Calculated properties

Q: What does a collision-limit estimate on PBE0-D3(BJ) give for the gas-phase reaction Ca(EtCp)2 → Ca(EtCp) + EtCp (remark: not checked against measurements)?
A: The log10 of an upper bound on the high-pressure rate constant in s⁻¹ at 200 °C is -21.2, the log10 of an upper bound on the high-pressure rate constant in s⁻¹ at 300 °C is -13.9 and the log10 of an upper bound on the high-pressure rate constant in s⁻¹ at 400 °C is -8.8.

Task: estimate the a collision-limit estimate on PBE0-D3(BJ) result for the gas-phase reaction IrF3 → IrF2 + F (remark: not checked against measurements).
Answer: log10 of an upper bound on the high-pressure rate constant in s⁻¹ at 200 °C -17.6, log10 of an upper bound on the high-pressure rate constant in s⁻¹ at 300 °C -11.8 and log10 of an upper bound on the high-pressure rate constant in s⁻¹ at 400 °C -7.7

Task: estimate the a collision-limit estimate on PBE0-D3(BJ) result for the gas-phase reaction WF5Cl → WF4Cl + F (remark: not checked against measurements).
Answer: log10 of an upper bound on the high-pressure rate constant in s⁻¹ at 200 °C -30.8, log10 of an upper bound on the high-pressure rate constant in s⁻¹ at 300 °C -22.3 and log10 of an upper bound on the high-pressure rate constant in s⁻¹ at 400 °C -16.3

Task: estimate the a collision-limit estimate on ωB97M-V//PBE0-D3(BJ) result for the gas-phase reaction Fe(CO)4(thf) → Fe(CO)3(thf) + CO (thf: tetrahydrofuran) (remark: not checked against measurements; unsure, as CCSD(T) disagrees; a ground state's spin is unsure).
Answer: log10 of an upper bound on the high-pressure rate constant in s⁻¹ at 200 °C 9.6, log10 of an upper bound on the high-pressure rate constant in s⁻¹ at 300 °C 11.3 and log10 of an upper bound on the high-pressure rate constant in s⁻¹ at 400 °C 12.5

Task: estimate the a collision-limit estimate on CCSD(T)//PBE0-D3(BJ) result for the gas-phase reaction HfMe2 → HfMe + Me (remark: not checked against measurements; spin-orbit coupling is treated only roughly).
Answer: log10 of an upper bound on the high-pressure rate constant in s⁻¹ at 200 °C -16.1, log10 of an upper bound on the high-pressure rate constant in s⁻¹ at 300 °C -10.4 and log10 of an upper bound on the high-pressure rate constant in s⁻¹ at 400 °C -6.4

Task: estimate the a collision-limit estimate on ωB97M(2)//PBE0-D3(BJ) result for the gas-phase reaction NiMe2(tmeda) → NiMe2 + tmeda (tmeda: tetramethylethylenediamine) (remark: not checked against measurements; far from the other functionals; a ground state's spin is unsure).
Answer: log10 of an upper bound on the high-pressure rate constant in s⁻¹ at 200 °C -10.0, log10 of an upper bound on the high-pressure rate constant in s⁻¹ at 300 °C -4.6 and log10 of an upper bound on the high-pressure rate constant in s⁻¹ at 400 °C -0.9

Q: What does a collision-limit estimate on PBE0-D3(BJ) give for the gas-phase reaction Te(OMe)2 → Te(OMe) + OMe (remark: not checked against measurements)?
A: The log10 of an upper bound on the high-pressure rate constant in s⁻¹ at 200 °C is -5.3, the log10 of an upper bound on the high-pressure rate constant in s⁻¹ at 300 °C is -1.1 and the log10 of an upper bound on the high-pressure rate constant in s⁻¹ at 400 °C is 1.8.

Task: estimate the a collision-limit estimate on ωB97M(2)//PBE0-D3(BJ) result for the gas-phase reaction [GaEtCl2]2 → 2 GaEtCl2 (remark: not checked against measurements).
Answer: log10 of an upper bound on the high-pressure rate constant in s⁻¹ at 200 °C 8.0, log10 of an upper bound on the high-pressure rate constant in s⁻¹ at 300 °C 10.1 and log10 of an upper bound on the high-pressure rate constant in s⁻¹ at 400 °C 11.6